orthorhombic Nb₂RhZn in Pmmm, orthorhombic was studied in r²SCAN, where its interband ε_2 at 0.5 eV equals 63, its interband ε_2 at 0.75 eV equals 51, its interband ε_2 at 1 eV equals 33, its interband ε_2 at 1.25 eV equals 29, its interband ε_2 at 1.5 eV equals 31 and its interband ε_2 at 2 eV equals 25. rhombohedral SrMg₂Zn₉ in R3̄m, rhombohedral was studied in r²SCAN, where its wavelength of the dip in reflectivity equals 690 nm and its reflectance at the dip equals 68 %. monoclinic CsRb₃Ag₂Sb₂ in Pm, monoclinic was studied in HSE06, where its computed energy band gap equals 1.70 eV. SnPO4 in C2/m was studied in r²SCAN, where its volume equals 13.4 Å³ per atom. Within r²SCAN, gamma-dicalcium silicate in Pnma, orthorhombic is found to have an average net Bader charge per Ca atom of 1.61 e, an average net Bader charge per Si atom of 3.29 e and an average net Bader charge per O atom of -1.63 e. orthorhombic NbFeRuPt in Pmmm, orthorhombic was studied in r²SCAN, where its plasma energy equals 4.86 eV, its r.m.s. Fermi speed equals 5.38 ×10⁵ m/s, its figure of merit ρ_0λ equals 12.4 ×10⁻¹⁶ Ω m², its minimum plasma frequency equals 4.77 eV, its plasma frequency along the direction where it is highest equals 4.94 eV and its ρλ product along the best axis equals 12.1 ×10⁻¹⁶ Ω m². monoclinic La₂MnO₅ in P2₁/c, monoclinic was studied in r2SCAN+U, where its highest spin moment in any atom-centred sphere equals 2.52 μB, its mean spin splitting ⟨ΔE_s⟩ of the filled bands (topmost 1 eV) equals 0.021 eV and its mean spin-splitting energy over the first 1 eV of the unoccupied bands equals 0.009 eV. Within r2SCAN+U, tetragonal Ra₂VSi₂O₈ in P4bm, tetragonal is found to have a V_zz(Ra) of -31.7 ×10²¹ V/m², a radium electric field gradient (EFG) asymmetry parameter of 0.09, a V_zz(V) of 10.4 ×10²¹ V/m², a vanadium electric field gradient (EFG) asymmetry parameter of 0.00, an absolute value of eQV_zz/h at the vanadium nucleus of 13.1 MHz and a highest NQR transition frequency for V of 2.81 MHz. monoclinic Zn₂SnTa₂O₈ in C2/c, monoclinic was studied in r2SCAN shifted to the HSE06 gap, where its RI (long-wavelength limit) equals 2.19, its ion-clamped dielectric constant equals 4.81, its real part of the complex refractive index at 589 nm equals 2.28, its double refraction at long wavelengths equals 0.063, its optical anisotropy Δn (589 nm) equals 0.080 and its reciprocal dispersive power equals 19. Within r²SCAN, monoclinic LaRhF₇ in P2₁/c, monoclinic is found to have a net spin moment of 0.00 μ_B/atom. monoclinic Rh₂GeAs in P2₁/m, monoclinic was studied in r²SCAN, where its Re(ε) at 633 nm equals 16 and its imaginary part of the dielectric constant at a wavelength of 633 nm equals 23. Within r2SCAN+rVV10, orthorhombic C₄H₆N₄O₂ in Cmcm, orthorhombic is found to have a computed smallest direct band-gap energy E_g,dir of 5.42 eV.